Computed values

compound; case; theory; remark; result
reaction Ni(Me-amd)* → Ni* + Me-amd* on Si-terminated NiSi2(111) precovered with 5.2 CH3 per nm²; 1.15 nm² cell, Me-amd: N,N'-dimethylacetamidinate; r2SCAN+rVV10//rev-vdW-DF2; this method puts whole depositions too far uphill; reaction energy (each species adsorbed separately) 0.18 eV
amorphous HfSiO4; reaction Si-O + HBr → Si-Br + H-O of one molecule with one Si-O bond, lowest found in a search over such bonds; r2SCAN+rVV10; "this method missed its lab check on reaction energies; a learned potential made the glass; the search is unsure in glasses with a metal; the attacked bond doesn't fully break"; reaction energy (from the free gas and the empty glass, negative if favourable) -0.48 eV
dimerized Si0.5Ge0.5(100)-(2×1) with all dimer atoms singly capped by chlorine; "etch step (*Ge)(*Si)GeCl2 + H(g) → (*Si)GeHCl2 + *Ge• (H• breaking the Ge-Ge back bond; once the site has reacted with 1 Cl2), at a site with one Ge that starts bonded to Cl at 2.18, Cl at 2.27, Si at 2.44 and Ge at 2.52 Å, whose 2.52 Å bond breaks, 1.22 nm² cell"; HSE06-D3(BJ)//r2SCAN+rVV10; "not checked against measurements; includes the strain of a crowded layer; one random arrangement of the alloy; other bonds change too"; reaction energy (from the separated reactants to the product) -1.76 eV
reaction Ir(C2H4)2(Cp)* + O* → Ir(cyclo[CCHCHCHCH])(C2H4)2* + OH* on Ir(211); -; RPBE//rev-vdW-DF2; "this method puts whole depositions too far uphill; an adsorbate's ring lies on the surface, and has nearly left its metal"; reaction energy (each species adsorbed separately) -0.40 eV
dissociation of adsorbed CH3F into adsorbed CH3 and F on Ni/Si-terminated NiSi(010) (b < a < c setting); -; optB88-vdW//rev-vdW-DF2; not checked against measurements; reaction energy (each species adsorbed separately) -2.71 eV
the reaction Hf(NH2)Br4* → Hf(NH)Br4* + H* on Hf/N-terminated HfN(100); -; r2SCAN+rVV10//rev-vdW-DF2; this method puts whole depositions too far uphill; reaction energy (each species adsorbed separately) -0.45 eV
clean Si0.75Ge0.25(001)-2×1, strained to the lattice of Si (−1.0%); reaction Se (adatom) + Si (top layer) → Se (top layer) + Si (adatom) (an adatom's exchange into the top layer), 2.36 nm² cell; r2SCAN+rVV10; "not checked against measurements; a bare dimer is flat rather than buckled in some state; one random arrangement of the alloy"; reaction energy 0.40 eV
surface reaction N2O_ads → NO_ads + N_ads on Ru(0001) with 9.8 × 10¹⁴ cm⁻² of preadsorbed CO; 1.02 nm² cell; optB88-vdW//rev-vdW-DF2; not checked against measurements; reaction energy (each species adsorbed separately) -1.68 eV